First-principles data

RuAl2 intermetallic (I4/mmm, tetragonal)
functional: DFT (PBEsol)
shear modulus (Hill average): 128.8 GPa
Young's modulus (Hill average): 311.6 GPa
elastic constant C11: 308.5 GPa
elastic constant C12: 120.3 GPa
elastic constant C13: 117.0 GPa
elastic constant C33: 286.9 GPa

Mg6IrRh2Cu3 intermetallic (C2/m, monoclinic)
functional: hybrid DFT (HSE06)
density of states within about 0.4 eV of the Fermi level: 0.269 states/eV per atom

Ga3B4As7 (R3m, rhombohedral)
functional: DFT (r2SCAN)
hole mass (harmonic mean over directions): 0.214 m_e

cesium potassium bromide (CsK2Br3) (Immm, orthorhombic), at 2 gigapascals
functional: G0W0+BSE
refractive index at 589 nm with excitons: 1.707

Cu2SnSb (R-3m), on the lattice of Au2SnSb
functional: DFT (r2SCAN)
resistivity times mean free path, ρλ (in the basal plane): 8.622 10⁻¹⁶ Ω m²
resistivity times mean free path, ρλ (along c): 14.14 10⁻¹⁶ Ω m²

MnNi7 intermetallic (Fm-3m, cubic), biaxially strained by -2.25% in the (001) plane
functional: DFT (r2SCAN)
net magnetic moment: 1.05 μB/atom

Mn2FeZn intermetallic (P4/mmm, tetragonal)
functional: TASK
density of states within about 0.2 eV of the Fermi level: 0.615 states/eV per atom
mean Fermi velocity: 3.882 10⁵ m/s
spin polarisation near the Fermi level: -50.72 %
largest spin moment on one atom: 3.415 μB

Bi2O2Se (I4/mmm)
functional: TM
calculated band gap: 0.57 eV

calcium zinc vanadium oxide (CaZnVO4) (Imma, orthorhombic)
functional: r²SCAN+D3(BJ)-ATM
remark: doubtful: the cell and its end members may not have kept one structure
energy of mixing from Ca2VO4 and Zn2VO4 in the Fd-3m structure: 9.570 meV/atom

ordered MgS0.2Se0.8 (Immm, orthorhombic), at 8 gigapascals
functional: hybrid DFT (HSE06)
calculated band gap: 2.89 eV

SrAg3Ga intermetallic (I4mm, tetragonal)
functional: DFT (PBEsol)
remark: without LO-TO splitting
highest zone-center phonon frequency: 189 cm-1

potassium gallium yttrium oxide (K2GaYO4) (P2/m, monoclinic)
functional: HISS+SOC
volume: 13.9 Å³/atom

Ra4Sr2Se3S3 (C2, monoclinic)
functional: DFT (PBEsol)
mean electronic relative permittivity: 5.149
long-wavelength refractive index (mean over directions): 2.269

ordered V2Si0.25Ge0.75 (P422, tetragonal)
functional: hybrid DFT (HSE06)
bulk modulus: 196 GPa

Rb2HfCl6 (rubidium hafnium chloride) (P-3m1, trigonal), fixed Rb2TiCl6 cell
functional: G0W0+BSE
binding energy of the lowest direct exciton: 1.883 eV
energy of the lowest bright exciton: 5.654 eV
refractive index at 589 nm with excitons: 1.746

Nb3TiCN2 (Immm, orthorhombic)
functional: MACE-MPA-0 (machine-learned potential)
formation energy: -0.93 eV/atom

Ca2PdNiZn (Imm2), -1.5% biaxial strain in the (001) plane
functional: DFT (r2SCAN)
lowest optical phonon at the zone centre (negative if imaginary): 106.1 cm⁻¹

Pb2Cd2S3Te (Cm, monoclinic)
functional: WC
remark: doubtful: it includes the strain energy of another functional's geometry
formation energy: -0.45 eV/atom

In5P2AsBi2 (R3m, rhombohedral)
functional: DFT (PBEsol)
remark: without LO-TO splitting
highest zone-center phonon frequency: 305 cm-1

barium zirconium titanium oxide (Ba2ZrTiO6) (Fm-3m, cubic)
functional: r²SCAN+D3(BJ)-ATM
volume: 13.7 Å³/atom

B3NP2 (Imm2, orthorhombic), under uniaxial strain of +1.5% in the [010] direction
functional: DFT (r2SCAN)
lattice constant a: 3.009 Å
lattice constant b: 9.171 Å
lattice constant c: 4.228 Å
density: 3.085 g/cm³
mean distance to the nearest neighbour: 1.729 Å
shortest distance from B to its first shell of neighbours: 1.594 Å

Pd2Ga3 (P-3m1)
functional: DFT (PBEsol)
volume: 16.1 Å³/atom

TiNbPtAl5 intermetallic (Pmm2, orthorhombic)
functional: hybrid DFT (HSE06)
volume: 15.6 Å³/atom

LaLuScCd3 intermetallic (I4/mmm, tetragonal)
functional: DFT (PBEsol)
remark: without LO-TO splitting
highest zone-center phonon frequency: 179 cm-1